[HSE06] YScV2O8 in I-4, tetragonal (remark: doubtful: it includes the strain energy of another functional's geometry): formation energy referenced to the I41/a phases of ScVO4 and YVO4 = 12.96 meV per atom